Computed values

Compound, Space group, Functional, Result
LiSrN, No. 62, optB86b-vdW, density 3.66 g/cm³; energy above competing phases -22 meV/atom
CsRbPdC2, Pmn21, r2SCAN+rVV10, calculated band gap 1.81 eV
CuZr2Te4, No. 227, r²SCAN, density 6.26 g/cm³; energy above competing phases 67 meV/atom; cohesive energy 4.33 eV/atom; states at Fermi level 0.56 per eV per atom
Na6CdTe4, P63mc, r2SCAN+rVV10, density 3.73 g/cm³; energy above competing phases 8 meV/atom; cohesive energy 2.65 eV/atom